Simulation summary

Compound, Method, Valence offset (film less substrate) [eV], Conduction offset (film less substrate) [eV]
Fm-3m LiCl(100) on P63mc InN(10-10), r2SCAN+rVV10 with HSE06 band edges, -2.33, 4.88
hexagonal BeO(11-20) on tetragonal MnF2(100), r2SCAN+rVV10 with HSE06 band edges, -1.35, 3.42